First-principles data

| Compound | Symmetry | System | Method | Limited conduction-band DOS effective mass from HSE06 [m_e] |
|---|---|---|---|---|
| WSeS | P-3m1 | - | derived from a calculation of masses (PBEsol's bands fitted to HSE06's, with spin-orbit coupling) | 1.74 |
| Ca₃AsCl₃ | Pm3̄m | - | derived from a calculation of masses (PBEsol's bands fitted to HSE06's, without spin-orbit coupling) | 1.27 |
| LiSi₆S | R3̄m | - | derived from a calculation of masses (PBEsol's bands fitted to HSE06's, without spin-orbit coupling) | 1.69 |
| LiBeSb | F4̄3m | - | derived from a calculation of masses (PBEsol's bands fitted to HSE06's, with spin-orbit coupling) | 1.74 |
| ordered Zr₀.₅Ti₀.₅S₃ | Pm | carriers: electrons | derived from a calculation of masses (PBEsol's bands fitted to HSE06's, without spin-orbit coupling) | 0.95 |